| formula | symmetry | system | method | surface energy γ [J/m^2] |
|---|---|---|---|---|
| (112) UPb surface | #141 | UPb termination above UPb | DFT-r2SCAN | 0.8 |
| (11-1) K3FeO3 surface | #12 | K termination above K2O | r²SCAN+U | 0.4 |
| (112) In2AsP surface | #115 | In2AsP termination above In2AsP | r²SCAN+rVV10 | 0.8 |
| (100) Th3Si2 surface | #127 | a half layer of Th termination above Si | DFT-r2SCAN | 1.5 |
| (021) ScTa4B6 surface | #65 | a half layer of Sc termination above Ta | DFT-r2SCAN | 4.4 |
| (310) Sc3MgIn2 surface | #12 | Sc3MgIn2 termination above Sc3MgIn2 | DFT-r2SCAN | 1.1 |
| (100) uranium diarsenide surface | #129 | UAs2 termination above UAs2 | DFT-r2SCAN | 1.3 |
| (211) TlSe-type InGaSe2 surface | #140 | InGa termination above Se | r²SCAN+rVV10 | 0.4 |
| Zr3AlN | Cmcm | (010) surface, ending in half a plane of Al over 2 Zr | DFT-r2SCAN | 2.0 |
| (110) SrSnGeO5 surface | #15 | O termination above Sr | DFT-r2SCAN | 1.2 |
| (001) In3GaSb4 surface | #121 | a half layer of In termination above 2 Sb | r²SCAN+rVV10 | 0.7 |
| (10-1) CoMn(PO4)2 surface | #11 | 2 O termination above O | r²SCAN+U | 0.5 |
| (001) triclinic copper tungstate surface | - | O termination above CuO | DFT-r2SCAN | 0.4 |
| (01-15) indium fluoride surface | #167 | a half layer of In termination above F | DFT-r2SCAN | 0.6 |
| (001) Sn3GeO5 surface | #4 | a half layer of Sn termination above Sn | DFT-r2SCAN | 0.4 |
| (130) BaGdAuSe3 surface | #63 | Au termination above BaSe | r²SCAN+rVV10 | 0.6 |
| (100) Ti3NbO8 surface | #10 | a half layer of O termination above a half layer of Ti, a half layer of O and O | r²SCAN+U | 0.8 |
| (001) potassium difluorophosphate surface | #62 | 2 F termination above K | DFT-r2SCAN | 0.1 |
| Gd3Ir | Pnma | (100) surface, ending in 2 Gd over Ir | DFT-r2SCAN | 1.1 |
| (10-11) Ni3Pd2 surface | #166 | Ni termination above Pd, Ni and Pd | DFT-r2SCAN | 1.8 |
| (101) HfCoSi surface | #62 | Hf2Si termination above Co | DFT-r2SCAN | 2.2 |